Simulation summary

compound & symmetry & method & directionally averaged hole effective mass (harmonic mean) [m₀] \\
\hline
rhombohedral GeSnO3 & R-3c, no. 167 & LDA & 1.261 \\